Simulation summary

Cs2InCrCl6 in Fm-3m | TPSS (remark: not the ground state; doubtful: it includes the strain energy of another functional's geometry) | ΔE_f: -1.5 eV per atom
Pt12GaSn3 in P4/mmm, neutral Ga-on-Pt antisite (site 3 of 5), 32-atom cell | r2SCAN | density of electronic states g(E) within roughly 0.4 eV on either side of the Fermi level: 0.330 states/eV per atom
Sr2CrO3 in Immm | HSE06 | net magnetic moment μ: 0.7 μB/atom
LaAg2Si2 in I4/mmm, (100) surface, 6.4 Å film | HSEsol | calculated band gap E_g: 0.0 eV
hawleyite (CdS), Ni substitutional on Cd (NiCd), 1 in 16 | OFR2 (remark: doubtful: it includes the strain energy of another functional's geometry) | substitution energy: 1.7 eV
tetragonal Mg₁₂PdIn₃ in P4/mmm, Ca substitutional on Mg (CaMg) (site 1 of 5), 8.33% Ca | SCAN+rVV10 | density of electronic states g(E) within roughly 0.4 eV on either side of the Fermi level: 0.402 states/eV per atom
tetragonal SrS₃ in P-42₁m, (100) surface, 13.3 Å film | HSE06 | surface energy: 0.3 J/m^2
1T-VS2 in P-3m1 | LDA | density of electronic states g(E) within roughly 0.4 eV on either side of the Fermi level: 0.677 states/eV per atom | spin polarization near E_F: 5.06 % | largest local spin magnetic moment μ_spin: 0.396 μB